Computed values

Within GGA-PBEsol, Cu6SiGe (Pmm2) is found to have a R at 589 nm of 53.95 %, a real refractive index (589 nm) of 2.935, an imaginary part of the refractive index at 589 nm of 3.164, a real refractive index (193 nm) of 1.399 and an imaginary part of the refractive index at 193 nm of 2.093. AgCuSe2 (P21/c) was studied in GGA-PBEsol, where its R at 589 nm equals 55.35 %, its real refractive index (589 nm) equals 1.764, its imaginary part of the refractive index at 589 nm equals 2.857, its real refractive index (193 nm) equals 1.447 and its imaginary part of the refractive index at 193 nm equals 1.826. Within GGA-PBEsol, Sc2Pt3Pd3 (Pmmm) is found to have a R at 589 nm of 60.48 %, a real refractive index (589 nm) of 5.485, an imaginary part of the refractive index at 589 nm of 3.669 and an imaginary part of the refractive index at 193 nm of 2.006. Within GGA-PBEsol, Nb2Mn3Co (R-3m) is found to have a R at 589 nm of 63.14 %, a real refractive index (589 nm) of 3.566, an imaginary part of the refractive index at 589 nm of 4.225, a real refractive index (193 nm) of 1.001 and an imaginary part of the refractive index at 193 nm of 2.872. CuPdCo2O4 (P2/m) was studied in TM, where its R at 589 nm equals 37.96 %, its imaginary part of the refractive index at 589 nm equals 1.844, its real refractive index (193 nm) equals 1.600 and its imaginary part of the refractive index at 193 nm equals 1.877. Pd5PbAs (P4/mmm) (biaxially strained by -2.4% in the (001) plane, cell otherwise fixed) was studied in GGA-PBEsol, where its R at 589 nm equals 63.55 %, its real refractive index (589 nm) equals 3.239, its imaginary part of the refractive index at 589 nm equals 4.192, its real refractive index (193 nm) equals 1.606 and its imaginary part of the refractive index at 193 nm equals 1.787. Within GGA-PBEsol, TaSi2 (Pnma) is found to have a R at 589 nm of 40.27 %, a real refractive index (589 nm) of 3.900, an imaginary part of the refractive index at 589 nm of 1.451, a real refractive index (193 nm) of 1.906 and an imaginary part of the refractive index at 193 nm of 3.551. In experiments on TaSi2 (P6222), the refractive index is 3.607. Hf4NbGa3 (I4/mmm) was studied in SG4, where its R at 589 nm equals 60.70 %, its real refractive index (589 nm) equals 4.343, its imaginary part of the refractive index at 589 nm equals 3.957, its real refractive index (193 nm) equals 1.373 and its imaginary part of the refractive index at 193 nm equals 2.214. ZrTaNi2Au2Al2 (P3m1) was studied in GGA-PBEsol, where its R at 589 nm equals 51.56 %, its real refractive index (589 nm) equals 4.344, its imaginary part of the refractive index at 589 nm equals 2.704, its real refractive index (193 nm) equals 1.662 and its imaginary part of the refractive index at 193 nm equals 2.263. Within r2SCAN+D3(BJ), MgAl2GeO6 (P-3m1) (on the lattice of MgAl2SnO6) is found to have a R at 589 nm of 7.706 %, a real refractive index (589 nm) of 1.764, an imaginary part of the refractive index at 589 nm of 0.071, a real refractive index (193 nm) of 1.905 and an imaginary part of the refractive index at 193 nm of 0.246. Within rev-vdW-DF2, GaAlNBi (Pmn21) (cell parameters taken from GaAlNSb) is found to have a R at 589 nm of 55.66 %, a real refractive index (589 nm) of 2.321, an imaginary part of the refractive index at 589 nm of 3.148, a real refractive index (193 nm) of 1.239 and an imaginary part of the refractive index at 193 nm of 2.025. AgInS2 (Pna21) was studied in RS-DDH (remark: doubtful: the k-mesh, or the interpolation on it, may be too coarse), where its R at 589 nm equals 19.83 %, its real refractive index (589 nm) equals 2.557 and its imaginary part of the refractive index at 589 nm equals 0.324. In the lab, AgInS2 (chalcopyrite, I-42d) shows a refractive index of 2.5. Ge3TeSSe4 (P3m1) (cell parameters taken from Pt3TeSSe4) was studied in rev-vdW-DF2, where its R at 589 nm equals 78.47 %, its real refractive index (589 nm) equals 1.589, its imaginary part of the refractive index at 589 nm equals 4.776, its real refractive index (193 nm) equals 1.077 and its imaginary part of the refractive index at 193 nm equals 1.589. Hf3GeO (Cmcm) was studied in r2SCAN+rVV10, where its R at 589 nm equals 49.62 %, its real refractive index (589 nm) equals 3.146, its imaginary part of the refractive index at 589 nm equals 2.791, its real refractive index (193 nm) equals 1.863 and its imaginary part of the refractive index at 193 nm equals 1.833. Pb2Ge2SSe3 (I4/mmm) (at 4 GPa) was studied in MS-PBEl, where its R at 589 nm equals 61.25 %, its real refractive index (589 nm) equals 5.603, its imaginary part of the refractive index at 589 nm equals 3.772, its real refractive index (193 nm) equals 0.887 and its imaginary part of the refractive index at 193 nm equals 1.499. Within HSE06+BSE, high-temperature BaSiO3 (under biaxial strain of +2.4% in the (001) plane) is found to have a R at 589 nm of 7.689 % and a real refractive index (589 nm) of 1.767. As measured, unstrained BaSiO3 (P212121) has a refractive index of 1.67. Within TM, ZrTaNb (P3m1) (under biaxial strain of -3.6% in the (0001) plane) is found to have a R at 589 nm of 57.67 %, a real refractive index (589 nm) of 2.407, an imaginary part of the refractive index at 589 nm of 3.338, a real refractive index (193 nm) of 0.991 and an imaginary part of the refractive index at 193 nm of 2.842. Within r2SCAN meta-GGA, Ni3Pb (Pm-3m) is found to have a R at 589 nm of 65.81 %, a real refractive index (589 nm) of 2.018, an imaginary part of the refractive index at 589 nm of 3.807, a real refractive index (193 nm) of 1.237 and an imaginary part of the refractive index at 193 nm of 1.983. Within rSCAN, TaFeGa5 (P4/mmm) (-2.25% biaxial strain in the (001) plane) is found to have a R at 589 nm of 49.17 %, a real refractive index (589 nm) of 3.269, an imaginary part of the refractive index at 589 nm of 2.739, a real refractive index (193 nm) of 1.648 and an imaginary part of the refractive index at 193 nm of 3.155. BaYCrNiO5 (P4mm) was studied in GGA-PBEsol, where its R at 589 nm equals 21.80 %, its real refractive index (589 nm) equals 2.278, its imaginary part of the refractive index at 589 nm equals 0.952, its real refractive index (193 nm) equals 2.003 and its imaginary part of the refractive index at 193 nm equals 0.933. Nb6Cr2Sn (Imm2) (under biaxial strain of +1.5% in the (001) plane) was studied in r2SCAN meta-GGA, where its R at 589 nm equals 60.01 %, its real refractive index (589 nm) equals 3.563, its imaginary part of the refractive index at 589 nm equals 3.849, its real refractive index (193 nm) equals 1.109 and its imaginary part of the refractive index at 193 nm equals 2.809. Within r2SCAN meta-GGA, ReNiSn (P-43m) (at 5 GPa) (remark: doubtful) is found to have a R at 589 nm of 55.43 %, a real refractive index (589 nm) of 4.117, an imaginary part of the refractive index at 589 nm of 3.281, a real refractive index (193 nm) of 1.424 and an imaginary part of the refractive index at 193 nm of 2.590. Ga4BN4As (R3m) (at 1 GPa) was studied in r2SCAN meta-GGA, where its R at 589 nm equals 17.04 %, its real refractive index (589 nm) equals 1.636, its imaginary part of the refractive index at 589 nm equals 0.969, its real refractive index (193 nm) equals 2.205 and its imaginary part of the refractive index at 193 nm equals 1.356. BaLuCuCoO5 (P4mm) was studied in r2SCAN meta-GGA (remark: doubtful: two programs disagree under PBEsol), where its R at 589 nm equals 14.60 % and its imaginary part of the refractive index at 589 nm equals 0.632. Within HSE06+BSE, YAlO2S (P4mm) is found to have a R at 589 nm of 14.84 % and a real refractive index (589 nm) of 2.253. Hf3Au5 (P4/mmm) (cell parameters taken from Ti3Au5) was studied in GGA-PBEsol, where its R at 589 nm equals 45.99 %, its real refractive index (589 nm) equals 3.220, its imaginary part of the refractive index at 589 nm equals 2.457, its real refractive index (193 nm) equals 1.971 and its imaginary part of the refractive index at 193 nm equals 2.593. In (I4/mmm) was studied in r2SCAN meta-GGA, where its R at 589 nm equals 88.67 %, its real refractive index (589 nm) equals 1.177, its imaginary part of the refractive index at 589 nm equals 6.066, its real refractive index (193 nm) equals 0.119 and its imaginary part of the refractive index at 193 nm equals 1.829. Experimentally, it has a refractive index of 2.31 (at 1560 nm, 298 K). MgTaIr2 (Fm-3m) was studied in N12, where its R at 589 nm equals 45.60 %, its real refractive index (589 nm) equals 3.485, its imaginary part of the refractive index at 589 nm equals 2.347, its real refractive index (193 nm) equals 1.475 and its imaginary part of the refractive index at 193 nm equals 2.341. Within r2SCAN+rVV10, rhombohedral graphite (C) (+0.5% uniaxial strain parallel to [11-20]) is found to have a R at 589 nm of 27.34 %, a real refractive index (589 nm) of 2.526, an imaginary part of the refractive index at 589 nm of 1.214, a real refractive index (193 nm) of 0.842 and an imaginary part of the refractive index at 193 nm of 0.617. In experiments on unstrained C (diamond, Fd-3m), the refractive index is 2.417 (average index). HfPd4Ga3 (R-3m) was studied in r2SCAN meta-GGA, where its R at 589 nm equals 49.60 %, its real refractive index (589 nm) equals 2.728, its imaginary part of the refractive index at 589 nm equals 2.784, its real refractive index (193 nm) equals 1.893 and its imaginary part of the refractive index at 193 nm equals 2.002. antiperovskite Sr3GeO (Pnma) (at 2 GPa) was studied in GGA-PBEsol, where its R at 589 nm equals 44.44 %, its real refractive index (589 nm) equals 3.669, its imaginary part of the refractive index at 589 nm equals 2.148, its real refractive index (193 nm) equals 1.224 and its imaginary part of the refractive index at 193 nm equals 1.295. Mn4HgO5 (I4/m) was studied in GGA-PBEsol, where its R at 589 nm equals 19.86 %, its real refractive index (589 nm) equals 2.141, its imaginary part of the refractive index at 589 nm equals 0.905, its real refractive index (193 nm) equals 1.860 and its imaginary part of the refractive index at 193 nm equals 1.371.